First-principles data

Calculations on NbVCrRu [P4mm] with DFT (r2SCAN) yield a colour CIELAB (L*) of 82, a colour CIELAB (a*) of 0.00, a colour CIELAB (b*) of 2 and a colour CIELAB (C*) of 2.